Simulation summary

rhombohedral Zr₃CN in R3̄, +1.6% uniaxial deformation along [0001] by WC → density of states within about 0.2 eV of the Fermi level 0.723 states/eV per atom
orthorhombic PbSnTe₂ (lead tin telluride) in Pmma, (001) biaxial strain, ε = -0.5% by PBE (remark: doubtful) → density of states within about 0.2 eV of the Fermi level 0.092 states/eV per atom
CuBiH4 in Cmmm by optB88-vdW → density of states within about 0.2 eV of the Fermi level 0.221 states/eV per atom
Pt by r²SCAN → density of states within about 0.2 eV of the Fermi level 1.748 states/eV per atom, mean Fermi velocity 4.364 10⁵ m/s, shear modulus (Hill average) 51.97 GPa, Young's modulus (Hill average) 146.7 GPa, elastic constant C11 333.4 GPa, elastic constant C12 245.1 GPa; vs experimental value: shear modulus = 61 GPa (fcc), Young's modulus = 170 GPa (polycrystal, wire), C11 = 346.7 GPa (single crystal, 300 K), C12 = 251 GPa (cubic, single crystal, 298 K)
HfMo2N3 in Immm by r2SCAN+rVV10 → density of states within about 0.2 eV of the Fermi level 0.426 states/eV per atom
alpha-WB in I4₁/amd, (001) biaxial strain, ε = +1.6% by PBEsol → density of states within about 0.2 eV of the Fermi level 0.306 states/eV per atom, energy relative to the unstrained cell 9.785 meV/atom, mean in-plane stress, positive in tension 9.674 GPa
C54-TiSi₂ by LDA → density of states within about 0.2 eV of the Fermi level 0.353 states/eV per atom
NaTl-type InLi by r²SCAN → density of states within about 0.2 eV of the Fermi level 0.132 states/eV per atom